{"compound": "BaZrO3 perovskite (1 Al replacing Zr, 1 H interstitial, 8-f.u. cell)", "system": "lowest in energy of the configurations tested, no applied stress, space group Pm, referred to pseudocubic axes a ≤ b ≤ c", "method": "PBEsol on r²SCAN+rVV10 geometries", "remark": "not checked against measurements; its symmetry isn't settled", "site-averaged aa component of the Al Born effective charge tensor [e]": 3.66, "⟨Z*_bb⟩ of Al [e]": 3.79, "mean aluminum Born dynamical charge along c [e]": 3.35, "site-averaged aa component of the O Born effective charge tensor [e]": -2.85, "⟨Z*_bb⟩ of O [e]": -2.83, "mean oxygen Born dynamical charge along c [e]": -2.81}